Computed values

Calculations on Ta3Au2C2 in P-3m1 with r2SCAN meta-GGA yield a cell volume per atom of 14 Å3/atom.
Calculations on a neutral Os vacancy (VOs) in Er-Os-Pd compound Er2OsPd in Fm-3m, cubic (Os-rich chemical potentials) with r2SCAN meta-GGA yield a formation enthalpy of 0.6 eV.
Calculations on Ba2BiScO6 (barium bismuth scandium oxide) in Fm-3m, cubic with r2SCAN meta-GGA yield a bulk modulus B of 138 GPa.
With HSE06 hybrid DFT, we obtain for Cs3CuSi4 (cesium copper silicide) in P-4m2, tetragonal a total magnetic moment per atom of 0.0 μB/atom.